{"formula": "IrCa₂SrO₅", "sg": "#71", "xc": "r2SCAN shifted to the HSE06 gap", "direct absorption onset at α = 10 μm⁻¹ [eV]": 1.08, "maximum theoretical PV efficiency for a 0.5-micrometer-thick absorber (direct absorption only) [%]": 24.2}
{"formula": "GaCo₄CuSe₈", "sg": "#216", "xc": "DFT (r2SCAN)", "splitting of the top two valence bands [eV]": 0.00}
{"formula": "Y₂SrSe₃", "sg": "#71", "xc": "r2SCAN+rVV10", "plasma frequency ωp [eV]": 4.75, "r.m.s. Fermi speed [×10⁵ m/s]": 7.75, "ρ·λ [×10⁻¹⁶ Ω m²]": 17.2, "ħω_p,min [eV]": 4.22, "largest intraband plasma frequency [eV]": 5.06, "resistivity scaling figure of merit ρλ for the best axis [×10⁻¹⁶ Ω m²]": 14.9}
{"formula": "U2OsAl3", "sg": "P63/mmc", "xc": "DFT (r2SCAN)", "imaginary part of the dielectric constant due to interband transitions at 3 eV": 17, "imaginary part of the dielectric constant due to interband transitions at 5 eV": 9.7}
{"formula": "Rh₅YP₂", "sg": "#71", "xc": "DFT (r2SCAN)", "Y 4d partial density of states at the Fermi level per eV per Y atom": 0.54, "Rh 4d partial density of states at the Fermi level per eV per Rh atom": 0.59, "P 3p partial density of states at the Fermi level per eV per P atom": 0.22}
{"formula": "Ti₄Cu₃BaO₁₂", "sg": "#204", "xc": "DFT (r2SCAN)", "shear elastic modulus [GPa]": 119, "E [GPa]": 303, "Poisson's ratio": 0.27, "crystal density [g/cm^3]": 5.64, "bulk modulus under hydrostatic loading [GPa]": 220, "universal anisotropy index A^U": 0.07}
{"formula": "Pt₃Te₂", "sg": "#15", "xc": "DFT (r2SCAN)", "V/N [A^3/atom]": 20.1}
{"formula": "NaRh2GeAs", "sg": "I4mm", "xc": "DFT (r2SCAN)", "Rh 4d partial density of states at the Fermi level per eV per Rh atom": 0.31, "Ge 4s partial density of states at the Fermi level per eV per Ge atom": 0.053, "Ge 4p partial density of states at the Fermi level per eV per Ge atom": 0.19, "As 4s partial density of states at the Fermi level per eV per As atom": 0.034, "As 4p partial density of states at the Fermi level per eV per As atom": 0.28}